{"formula": "Co2FeNi4(11-20)", "sg": "R-3m", "case": "d_slab = 3.7 Å", "xc": "MACE-MPA-0 (machine-learned potential)", "specific surface energy [J/m2]": 2.36}